Computed values

| Compound | Space group | Case | Method | Remark | Result |
|---|---|---|---|---|---|
| In2O3(111) (bixbyite, hydroxylated, bridging OH: 3.4 nm⁻²) | - | surface In atom (bonded to 5 O, and to S of the adsorbate; 1.6 Å below the adsorbate-free surface's top heavy atom) beside reacted EtSH (split into C2H5S (on In) and H (on O)), adsorbed at a surface density of 0.56 × 10¹⁴ per cm² | r²SCAN ΔSCF on r²SCAN+rVV10 geometries | its lab check passed, but had no case like this; its calibration, in a metal, may not carry over; other products may be lower | indium 3d5/2 ionisation energy referred to the adsorbate-free surface's vacuum level after calibration against a single measured line 448.64 eV |
| amorphous SiO2 surface with an OH density of 4.1 nm⁻² | - | reaction O-H* + Hf(NEtMe)4 → O-Hf(NEtMe)3* + HNEtMe (Hf(NEtMe)4 = tetrakis(ethylmethylamido)hafnium) at a full inhibitor layer of butylphosphonic acid (bound by BuPO3H2 + OH* → PC4H10O3* + H2O; 3.4 per nm²), less one molecule per cell,, simulation cell cross-section 1.45 nm² | HSE06-D3(BJ)//r²SCAN+rVV10 | not checked against measurements; one patch of a glass that a learned potential made; the separated products may be too high; the slab has a lower form | energy of the separated products relative to the separated reactants -1.04 eV |
| Si(110) with hydrogen termination | - | neutral Al atom on Si's site, slab area 1.25 nm² per cell | HSE06-D3(BJ)//r²SCAN+rVV10 | its k-points omit Γ, so the gap may be too wide | computed gap of the thin slab with its surface states (with Al in the top atomic layer, without that site's H) 1.86 eV; highest occupied level of the slab (with Al in the top atomic layer, without that site's H, relative to vacuum) -5.16 eV; lowest unoccupied level of the slab (with Al in the top atomic layer, without that site's H, relative to vacuum) -3.30 eV |
| gas-phase dissociative ionization e⁻ + Hf(MeCp)Me → Hf(MeCp) + CH3⁺ + 2 e⁻ | - | - | PBE0-D3(BJ)//ωB97X-D3(BJ) | not checked against measurements | thermochemical threshold at 0 K 13.05 eV |
| gas-phase ion-pair formation e⁻ + TiCpF2 → TiF2⁺ + Cp⁻ + e⁻ | - | - | ωB97M-V//ωB97X-D3(BJ) | not checked against measurements | thermochemical threshold at 0 K 10.17 eV |
| cyclo[CH(O)CHCH2CH2CHCH] surface species on iridium (111) | - | - | rev-vdW-DF2 | - | shortest O–Ir bond length between adsorbate and surface 1.98 Å; shortest C–Ir bond length between adsorbate and surface 2.13 Å; d(O–C) in the adsorbate 1.41 Å; largest C-C bond length inside the adsorbate 1.54 Å; d(C–H) in the adsorbate 1.14 Å |
| the gas-phase reaction Zr(MeCp)2Me(OMe) → Zr(MeCp)2HMe + HCHO | - | - | transition-state theory on CCSD(T)//PBE0-D3(BJ) | not checked against measurements; the saddle lies below the separated products | common logarithm of the unimolecular rate coefficient in the high-pressure limit (s⁻¹), 200 °C -13.1; common logarithm of the unimolecular rate coefficient in the high-pressure limit (s⁻¹), 300 °C -8.6; common logarithm of the unimolecular rate coefficient in the high-pressure limit (s⁻¹), 400 °C -5.5 |
| anatase TiO2 with 1 Sr for Ti and 2 Ta for Ti in 16 formula units | - | lowest arrangement found, stress-free, space group C2, the ideal anatase cell's axes a ≤ b, single domain at 0 K and fixed strain | r²SCAN+rVV10 with PBEsol's Born charges and ε∞ | this method missed its lab check | smallest eigenvalue of the static dielectric tensor 25.5; intermediate principal value of the static permittivity tensor 46.8; largest principal static dielectric constant 50.1 |
| In4AsP3 | P-43m | C at an interstitial site, alloy with an ordered atomic arrangement | r²SCAN+rVV10 with HSE06 band edges | a charge may not be stable; a lower state may be missing | (2+/1+) defect level above the top of the valence band 0.14 eV; (2+/1+) defect level below the bottom of the conduction band 1.00 eV |
| indium aluminum arsenide (In3AlAs4) | P-43m | Ru on the In site, alloy with an ordered atomic arrangement | DFT-HSE06 | a lower state may be missing | emission FWHM at room temperature for hole capture in charge state 0 0.26 eV |
| amorphous In-Ga-Zn oxide (In:Ga:Zn = 2:1:1) | - | mean spectrum of 32 random O atoms, defect-free, 1 eV broadening, energy scale calibrated to ZnO's measured peak | r²SCAN with a full core hole | not checked against measurements; a learned potential made the glass | maximum cross-section σ_max of the 1st of 2 O K-edge absorption peaks 0.87 Mb; peak absorption cross section at the oxygen K edge (2nd peak out of 2) 0.74 Mb |
| rock salt AlN with Ca on 8.33% of the cation sites and Zr on 8.33% of the cation sites | - | stress-free, one quasi-random Al40Ca4Zr4N48 cell | DFT-r2SCAN | the same calculation in HSE06 missed its lab check | computed E_gap (counting any defect levels) 2.38 eV |
| conversion of Ta(CH3CH(CH2)CH3)(CH3)3Cl* to Ta(CH3)3Cl* plus CH3CH(CH2)CH3* on the Al3Ta(110) slab terminated by aluminum | - | - | optB88-vdW//rev-vdW-DF2 | the same calculation in rev-vdW-DF2 missed its lab check | reaction barrier measured from the adsorbed reactant 0.44 eV |
| bare RuAl(110) | - | surface Ru atom (bonded to 6 Al and 4 Ru, and to Si of the adsorbate; level with the adsorbate-free surface's top heavy atom) beside reacted SiI4 (split into ISi (on Ru) and 3 × I (on Ru)), coverage 1.00 per nm² | RPBE ΔSCF on r²SCAN+rVV10 geometries | its lab check passed, but had no case like this; other products may be lower | ruthenium 3d5/2 core-electron binding energy shift (ΔCEBE) from the same level in the substrate 0.15 eV |
| amorphous mixed oxide of indium, gallium and zinc in the atomic proportions 4:2:3 | - | O atom (bonded to 2 In, 1 Ga and 1 Zn at 1.87 to 2.38 Å), pristine, quenched model 2 | DFT-r2SCAN | such values missed their lab check; a learned potential made the glass | nuclear quadrupole coupling constant C_Q of ¹⁷O -2.45 MHz; asymmetry parameter of the nuclear quadrupole interaction 0.84 |
| amorphous Si3N4 with 4.3 NH2 and 4.3 NH per nm² | - | reaction Mo(CO)6 → Mo(CO)5* + CO at a full inhibitor layer of acetic acid (bound by AcOH + NH2* → C2H3O2* + NH3; 4.3 per nm²), 1.16 nm² cell, gas at 10 Pa | transition-state theory on HSE06-D3(BJ)//r²SCAN+rVV10 | not checked against measurements; its edge-sharing tetrahedra may be unusually reactive; one patch of a glass that a learned potential made; the slab has a lower form; with estimated vibrations | log10(k/s⁻¹) from the adsorbed state at 250 °C -6.6 |